First-principles data

Within HSE06 (partly with r²SCAN force constants) + T-matrix and Boltzmann transport, a Zn-for-C substitution in 4H-silicon carbide (4H polytype, hexagonal (h) C site, neutral, 2 unpaired electrons, 1e20 defects/cm³, averaged over directions) (remark: the same calculation in r2SCAN missed its lab check; leaves out scattering by the defect's spin or reorientation; may not be converged in the phonon mesh; from a small supercell, whose images affect the defect strongly) is found to have a lattice thermal conductivity at 300 K with a boundary scattering length of 20 nm of 22.2 W/m-K, a lattice thermal conductivity at 300 K with a boundary scattering length of 100 nm of 41.3 W/m-K and a lattice thermal conductivity at 300 K with a boundary scattering length of 1000 nm of 63.3 W/m-K.